{"compound": "Na2CaP2S6·8H2O", "space_group": "C2/c", "method": "r2SCAN+rVV10", "enthalpy of formation [eV/atom]": -1.11}
{"compound": "CsKFe2Cl8", "space_group": "C2/m", "method": "r2SCAN+U+rVV10", "enthalpy of formation [eV/atom]": -1.49}
{"compound": "Zr3Co2IrGa3", "space_group": "P-62m", "method": "DFT-r2SCAN", "enthalpy of formation [eV/atom]": -0.63}
{"compound": "SnP4", "space_group": "P21/c", "method": "DFT-r2SCAN", "enthalpy of formation [eV/atom]": 0.08}
{"compound": "GdRhIn", "space_group": "P-62m", "method": "DFT-r2SCAN", "enthalpy of formation [eV/atom]": -0.79}
{"compound": "Sr4Ca4Mn5Fe3O24", "space_group": "P1", "method": "r2SCAN+U", "enthalpy of formation [eV/atom]": -2.40}
{"compound": "Mg2IrH7", "space_group": "R-3m", "method": "DFT-r2SCAN", "enthalpy of formation [eV/atom]": -0.38}
{"compound": "ordered CoSb0.25As0.75", "space_group": "Pm", "method": "DFT-r2SCAN", "enthalpy of formation [eV/atom]": -0.10}
{"compound": "VF5", "space_group": "Pnma", "method": "r2SCAN+rVV10", "enthalpy of formation [eV/atom]": -2.94, "experimental value": "VF5 (orthorhombic, Pnma): formation enthalpy -1481 kJ/mol"}
{"compound": "LaHfNbO6", "space_group": "P-31c", "method": "DFT-r2SCAN", "enthalpy of formation [eV/atom]": -3.48}
{"compound": "Ir2ZnAl", "space_group": "P4/mmm", "method": "DFT-r2SCAN", "enthalpy of formation [eV/atom]": -0.66}
{"compound": "InAlVF6", "space_group": "P312", "method": "r2SCAN+U", "enthalpy of formation [eV/atom]": -3.09}